Calculated properties

| Crystal | Space group | Theory | Excess enthalpy over a mechanical mixture of F-43m CdTe and F-43m HgTe [meV/atom] |
|---|---|---|---|
| Cd3HgTe4 | P-43m, No. 215 | Stillinger-Weber (force field) | 0.017 |